DFT results

Formula	Space group	Case	Method	Remark	Result
Ag2CdSiSe2Te2	Fmm2	-	PET-MAD-S 1.6 (machine-learned potential)	-	compression modulus 47 GPa
BiTeS	C2/m	+3.6% uniaxial strain along [010], other dimensions held	PET-OMAD-S (machine-learned potential)	-	lowest zone-center optical phonon frequency (negative if imaginary) 25.35 cm⁻¹
silver lead bromide (Ag2PbBr4)	C2/m	-0.75% biaxial strain in the (010) plane	r²SCAN	doubtful: it relaxed to a cell whose proportions differ from the given one's by over 8%	lowest zone-center optical phonon frequency (negative if imaginary) 19.53 cm⁻¹
ClLuO4Sb2	P4/mmm	-	GGA-PBEsol	without LO-TO splitting	maximum zone-center phonon frequency (no LO-TO splitting) 560 cm⁻¹
Ga3InP3Sb	R3m	+1% biaxial strain in the (0001) plane, other dimensions held	GGA-PBEsol	without LO-TO splitting	maximum zone-center phonon frequency (no LO-TO splitting) 352 cm⁻¹
O4Sb2Sr	C2/m	-	vdW-DF-C09	doubtful: it relaxed to a cell whose proportions differ from the given one's by over 8%	ΔHf -1.96 eV atom⁻¹
AsBi2Ga4Sb	P3m1	-	DFT-LDA	doubtful: it includes the strain energy of another functional's geometry	ΔHf -0.03 eV atom⁻¹
ordered InSb0.6As0.4	C2	-	r²SCAN	-	lowest zone-center optical phonon frequency (negative if imaginary) 52.49 cm⁻¹
RbNaMg2Bi2 intermetallic	P4mm	-	SG4	-	mean atomic volume 33.0 Å³ per atom
cadmium tin zinc telluride (CdSnZn2Te4)	I-4	-	evGW@r2SCAN	-	calculated minimum direct energy gap 2.049 eV
C2MoN2Ti3	Cmmm	-	HISS	-	calculated VBM–CBM gap 0.00 eV
CHfNV	I41md	-	optB88-vdW	-	calculated VBM–CBM gap 0.00 eV
GeN4SiSn	Imma	-	SCAN	doubtful: it includes the strain energy of another functional's geometry	ΔHf -0.19 eV atom⁻¹
ordered Sn0.125Si0.875	Pmm2	at 1.5 GPa	LAK	-	calculated minimum direct energy gap 0.876 eV
K4Li4SeSTe2	I4mm	-	GGA-PBEsol	doubtful	directional harmonic mean hole mass ⟨1/mh*⟩⁻¹ 0.883 m_e
SSeSi	Cmmm	-	r2SCAN+D3(BJ)	-	mean atomic volume 24.8 Å³ per atom
Sn3InO	Pm-3m	-1% biaxial strain in the (001) plane	GAM	-	mean atomic volume 23.9 Å³ per atom
aluminum niobium oxide (AlNbO4)	F-43m	-	GW (G0W0@HSE06)	-	calculated VBM–CBM gap 7.69 eV
AlAsGa3Sb3	Pmm2	-	PET-OMat-S (machine-learned potential)	-	mean atomic volume 28.3 Å³ per atom
TiPt4Al intermetallic	Cmmm	+3% biaxial strain in the (001) plane, other dimensions held	WC	-	density of states within about 0.2 eV of the Fermi energy 0.442 states/eV per atom
vanadium molybdenum antimonide (VMoSb4)	Cm	-	AM05	-	mean atomic volume 20.9 Å³ per atom
Ce2O2Te	P-3m1	-	TASK	-	magnetic moment 0.40 Bohr magnetons per atom
Al2As3In4NSb2	Pm	-	r²SCAN	-	crystal density 5.277 g/cc; ⟨dNN⟩ 2.442 Å; cell parameter a 7.296 Å; b 4.176 Å; unit-cell parameter c 10.28 Å; lattice angle β of the conventional cell 90.14 °
strontium aluminum oxide (Sr3Al2O6)	I4/mmm	+0.8% biaxial strain in the (001) plane	r²SCAN	without LO-TO splitting	maximum zone-center phonon frequency (no LO-TO splitting) 748 cm⁻¹